Compound, Space group, Theory, Imaginary part of the dielectric constant due to interband transitions at 3 eV, Imaginary part of the dielectric constant due to interband transitions at 5 eV
AgAlMg14, P4/mmm, r²SCAN, 2.8, 0.62